h-BN (P63/mmc), Si on B's site, at the measured lattice, charge 0, spin 1/2, about C3v symmetry, nucleus: B with 3 N at 1.44 to 1.45 Å, 4.4 Å from the atom with the most spin, mean of 3 alike; PBEsol on HSE06 geometries; isotropic hyperfine parameter a for ¹¹B: 0.18 MHz; b(¹¹B) (A∥ = a + 2b): 0.20 MHz; boron-11 quadrupole coupling constant (QCC): 3.44 MHz; Voronoi spin population of the atom: 0.002 electrons